First-principles data

crystal, symmetry, functional, theoretical energy gap [eV]
calcium lead zirconium oxide Ca2PbZrO6, Fm-3m, HSE06@PBE, 4.49
intermetallic YAu3, Pm-3m, LDA, 0.00